Simulation summary

## freestanding Hf₀.₅Zr₀.₅O₂ membrane with (011) faces and 8 cation layers, derived from the polar oIII polymorph (Pca2_1), polar axis c, Hf and Zr in alternate planes, with 3 × (O replaced by 2 F) on each face per 37 Å² cell
PBEsol on r²SCAN+rVV10 geometries results
remark: not checked against measurements; includes the effect of the field from its faces' net charge; the bare film is only metastable
surface reaction energy for HF on the bare film, per O swapped for 2 F with H₂O eliminated (negative if downhill): -1.840 eV

## t-ZrO₂ (001) slab in vacuum (P42/nmc, 6 cation layers), indexed on a 3.6 × 3.6 × 5.2 Å cell, with 1 × (3 O replaced by 2 N) on each face per 26 Å² cell
r²SCAN on r²SCAN+rVV10 geometries results
remark: not checked against measurements; the bare film is only metastable; it may have no barrier to the lower form; only metastable
reaction energy per 3 O replaced by 2 N in the bare film, consuming NH₃ and releasing H₂O (negative if favorable): 6.353 eV